Simulation summary

PBEsol ΔSCF on r2SCAN geometries predicts that a H–Si defect pair (H_i–Si_Al) in rhombohedral perovskite AlLaO3 (charge 0, atom: Al with 1 H at 1.82 Å and 6 O at 1.86 to 2.34 Å, 1.8 Å from the defect) (remark: such values missed their lab check, which had only other elements) has an Al 2p BE shift vs. pristine crystal of 0.12 eV.